Calculated properties

I loss from SiH<sub>2</sub>I<sub>2</sub>* to give SiH<sub>2</sub>I* and I* on the Si-terminated (111) facet of CoSi<sub>2</sub> already carrying 9.0 Cl adatoms per nm², 1.12 nm² surface supercell | r²SCAN+rVV10//rev-vdW-DF2 (remark: the same calculation in rev-vdW-DF2 missed its lab check on clean surfaces' barriers; the surface itself rearranges; may include a further rebuilding of the surface; only an estimate, as no saddle converged) | activation energy (E<sub>a</sub>) relative to the adsorbed reactant state 2.96 eV | transition-state energy referenced to the vapor-phase reactant 2.56 eV | change in transition-state energy from the clean surface, with both energies relative to the gas 2.85 eV
SiCH3 adsorbed on the Si-terminated HfSi(210) surface (b < c < a) | rev-vdW-DF2 (remark: this method missed its lab check) | formation energy relative to CH<sub>4</sub>(g), SiH<sub>4</sub>(g) and H<sub>2</sub>(g) 0.22 eV
clean silver (111) surface, ordered monolayer of the carboxylic acid C12H25NO2 (R-COOH → RCOO* + ½ H2, R = 11-aminoundecyl), molecular coverage 3.97 nm⁻², 2 per periodic cell | optB88-vdW on rev-vdW-DF2 geometries (remark: not checked against measurements) | grafting energy per molecule from the vapour onto the ungrafted surface (favourable when negative) -1.76 eV
cubic yttrium oxide, N<sub>O</sub>–Al<sub>Y</sub> pair, charge 0, spin 1/2, on the Y site with 6 O at a mean 2.28 Å, about C1 symmetry, nucleus: Y with 5 O at 2.23 to 2.34 Å and 1 N at 2.46 Å, 2.46 Å from the atom with the most spin | r²SCAN on HSE06 geometries | Voronoi spin population of the atom -0.006 electrons
wurtzite AlN (P63mc), Ge on Al's site next to Li on Al's site, charge 0, spin 1/2, about Cs symmetry, nucleus: N with 3 Al at 1.89 Å and 1 Li at 2.33 Å, with the most spin | DD-PBE0 on HSE06 geometries | ¹⁴N isotropic hyperfine coupling constant 20.9 MHz | nitrogen-14 anisotropic hyperfine parameter (A∥ − a)/2 34.9 MHz | quadrupolar coupling constant C<sub>Q</sub> for nitrogen-14 5.46 MHz | Voronoi spin population of the atom 0.745 electrons
HfZrO4 (Pc), Ga on Hf's site next to W on Hf's site, polar orthorhombic phase, Hf and Zr in alternate (001) planes, charge 0, spin 1/2, about C1 symmetry, nucleus: Zr with 7 O at 2.06 to 2.27 Å, 3.39 Å from the atom with the most spin | PBEsol on HSE06 geometries (remark: hardly checked against measurements for such a metal; the isotropic part is numerically unsure by about 3 MHz; the isotropic part lacks core polarization) | isotropic hyperfine parameter a for zirconium-91 -9.96 MHz
*CH<sub>2</sub>CCH → *CHCCH + *H on the N/Ti-terminated TiN(100) facet | rev-vdW-DF2 (remark: this method missed its lab check) | activation energy (E<sub>a</sub>) relative to the adsorbed reactant state 1.89 eV
α-cristobalite SiO<sub>2</sub>(101) with a single-silanol density of 4.9 nm⁻², band of the antisymmetric Sn-N stretch of N bonded to two C and Sn (mixed with the skeletal bend at N bonded to two C and Sn; 2 modes per cell) at the reacting site after the step O-SiMe3* + Sn(NMe2)4 → O-Sn(NMe2)3* + SiMe3(NMe2) (earlier: SiMe3(NMe2) binds at O-H and loses NMe2 as HNMe2), 1.6 nm² supercell | PBEsol (remark: not checked against measurements; the product may have lower forms; rough, from few k-points) | integrated IR absorption intensity per cell, summed over both in-plane polarisations 83 km/mol
Ge(100)-(2×1), with one SH and one H on each dimer, and every SH on the same side of the row, band of the bend of SH bonded to Ge (one mode per cell) at the reacting site after the step S-H* + MoO2Cl2 → S-MoO2Cl* + HCl, 1.3 nm² cell | r²SCAN+rVV10 (remark: the product may have lower forms) | vibrational frequency in the harmonic approximation 739 cm-1 | harmonic wavenumber ν̃ of the deuterated analogue (D instead of H) 538 cm-1
amorphous 5:1:3 indium-gallium-zinc oxide, O atom (bonded to 3 In and 1 Ga; to 2 In and 1 Ga without the defect; 3.03 Å from the defect) at interstitial H (charge -1; as H on metal; nearest metals Zn at 1.7 Å, In at 1.9 Å, Zn at 2.5 Å, Ga at 2.9 Å and In at 3.2 Å) | HSE06 on r²SCAN geometries (remark: such values missed their lab check; a learned potential made the glass; usually not the lowest form at this charge) | ¹⁷O quadrupolar coupling constant C_Q 4.09 MHz
amorphous 3:2:1 indium-gallium-zinc oxide, O atom (bonded to 1 In and 2 Ga; 2.69 Å from the defect) at interstitial H (charge +1; as a hydroxyl; nearest metals Ga at 2.3 Å, Zn at 2.5 Å, Ga at 2.7 Å, In at 2.7 Å and Ga at 3.0 Å) | LAK on r²SCAN geometries (remark: such values missed their lab check; a learned potential made the glass) | ¹⁷O quadrupolar coupling constant C_Q 5.23 MHz
m-HfO<sub>2</sub>(001), clean surface, etch step COF2(g) → COF (on 1 Hf and 1 O) + F (on 2 Hf), with the surface's Hf-O formed, and Hf-O parted (COF2 breaking its C-F bond), surface unit cell of 1.06 nm² | RPBE//r²SCAN+rVV10 (remark: not checked against measurements; the surface is metastable, as it has a lower form) | reactant adsorption energy before reaction (negative means binding) -0.01 eV | energy change from the separated reactants to the product -2.20 eV